Computed values

Lu2C3 (I-43d), on the lattice of La2C3 by PBE → density of states within about 0.4 eV of the Fermi level 0.362 states/eV per atom
SnGeSiO<sub>6</sub> (P2) by MACE-MPA-0 (machine-learned potential) → volume 18 Å³/atom
Si2CO6 (C222) by LDA (remark: doubtful) → hole mass (harmonic mean over directions) 2.326 m_e
Ca<sub>3</sub>Mg<sub>3</sub>N<sub>4</sub> (P2/m) by PBE → bulk modulus 76 GPa